DFT-r2SCAN run on sodium hydrogen fluoride(001) surface in Pnnm, NaHF2-terminated, with NaHF2 beneath, from the bulk band edges finished: ionisation energy = 8.72 eV
DFT-r2SCAN run on Y2CaO4(311) surface in Fd-3m, terminated by half a layer of Y, with 3 O beneath, from the bulk band edges finished: ionisation energy = 5.12 eV
DFT-HSE06 run on Ba3NiSb2O9 in P63/mmc, (10-10) surface, ending in half a plane of Ba2Ni2 over O, from the bulk band edges finished: ionisation energy = 5.68 eV
r2SCAN+U run on WYO4(111) surface in Cmmm, O-terminated, with O and YW beneath, from the bulk band edges finished: ionisation energy = 5.20 eV
DFT-r2SCAN run on IrSb2(100) surface in P2_1/c, Sb-terminated, with Ir beneath, from the bulk band edges finished: ionisation energy = 4.82 eV
DFT-HSE06 run on silver indium pyrophosphate(001) surface in P2_1/c, terminated by half a layer of O, with half a layer of O, P, P, O, O, half a layer of O, half a layer of O, O, Ag, 2 In, Ag, O, 2 O, 2 O, O, O, P, P, P, P, O, O, 2 O, 2 O and O beneath, from the bulk band edges finished: ionisation energy = 11.14 eV
DFT-r2SCAN run on MgBi4O8(001) surface in P-1, terminated by half a layer of Bi, with Bi and O beneath, from the bulk band edges finished: ionisation energy = 4.64 eV
DFT-r2SCAN run on calcium tungsten oxide(010) surface in P2/c, terminated by 2 O, with Ca beneath, from the bulk band edges finished: ionisation energy = 7.49 eV
DFT-r2SCAN run on Cu2BeSnSe4 in I-4, (103) surface, ending in Sn over Se, from the bulk band edges finished: ionisation energy = 4.97 eV
DFT-HSE06 run on pyrite FeS2 in Pa-3, (100) surface, ending in S over Fe, from the bulk band edges finished: ionisation energy = 6.26 eV
DFT-HSE06 run on LiTbSe2 in R-3m, (10-17) surface, ending in half a plane of Li over Se, from the bulk band edges (remark: 4f levels left out) finished: ionisation energy = 5.47 eV
DFT-HSE06 run on CdCu2SiSeS3(001) surface in Cm, terminated by half a layer of Cu, with 2 S beneath, from the bulk band edges finished: ionisation energy = 5.69 eV
DFT-HSE06 run on Y3PrS6(100) surface in P2_1/m, S-terminated, with Y and S beneath, from the bulk band edges (remark: 4f levels left out) finished: ionisation energy = 5.75 eV
DFT-HSE06 run on ScBi3Se6(100) surface in P2_1/m, Bi-terminated, with Se beneath, from the bulk band edges finished: ionisation energy = 5.05 eV
DFT-HSE06 run on ScInB2O6(01-12) surface in R-3, terminated by half a layer of O, with half a layer of B2O2, half a layer of O and ScIn beneath, from the bulk band edges finished: ionisation energy = 9.06 eV
DFT-HSE06 run on selenium(IV) oxide(001) surface in P2_12_12_1, O-terminated, with Se beneath, from the bulk band edges finished: ionisation energy = 8.90 eV
DFT-r2SCAN run on Cr4CoNiS8(100) surface in F-43m, Cr2S4-terminated, with Co, Cr2S4 and Ni beneath, from the bulk band edges finished: ionisation energy = 6.02 eV
DFT-r2SCAN run on Sc3AlO6 in R-3, (11-20) surface, ending in half a plane of Sc over O, from the bulk band edges finished: ionisation energy = 4.50 eV
r2SCAN+rVV10 run on SnMgAsP(001) surface in Cc, terminated by half a layer of AsP, with MgSn beneath, from the bulk band edges finished: ionisation energy = 5.49 eV
r2SCAN+rVV10 run on HgZnTe2 in P-4m2, (112) surface, ending in Te over HgZn, from the bulk band edges finished: ionisation energy = 5.09 eV
DFT-r2SCAN run on RuSi2(110) surface in Cmce, Si-terminated, with Si and Si beneath, from the bulk band edges finished: ionisation energy = 4.67 eV
DFT-HSE06 run on Egyptian blue (calcium copper silicate), (102) face, O-terminated, with O and Cu beneath, from the bulk band edges finished: ionisation energy = 7.69 eV
DFT-r2SCAN run on SnRh2MgO6(10-11) surface in R3, terminated by half a layer of O, with Rh, O, O and Sn beneath, from the bulk band edges finished: ionisation energy = 5.80 eV
DFT-HSE06 run on Tl6TeO6(10-11) surface in R-3, Tl-terminated, with TlO beneath, from the bulk band edges finished: ionisation energy = 5.12 eV